{"compound": "Σ3 (112)[1-10] symmetric tilt grain-boundary diffusion of the substitutional Ti–vacancy pair, vacancy on Rh sites, in CsCl-type RhAl", "method": "RPBE", "remark": "not checked against measurements; not relaxed in its magnetic state", "segregation energy from the same defect in bulk RhAl (negative if bound) [eV]": -0.82}